Computed values

* fluorinated (-111)-oriented slab of monoclinic HfO2 with 18.3 × 10¹⁴ fluorine atoms per cm², reaction Hf* + 4 F* + 2 Hdmae(g) → Hf vacancy + HfF2(dmae)2(g) + 2 HF(g) (dmae = 2-dimethylaminoethoxide) at a top Hf atom (originally bonded to 6 F; already out on the surface, 6.3 Å from its lattice site), restructured surface, 1.31 nm² supercell: rev-vdW-DF2//r2SCAN+rVV10 (remark: r2SCAN+rVV10 missed its lab check on which materials etch; the last uptake includes an O atom's return to its site; the surface has many rebuilt forms, and lower ones may exist; the surface is metastable, as it has a lower form) total reaction energy per atom removed 1.81 eV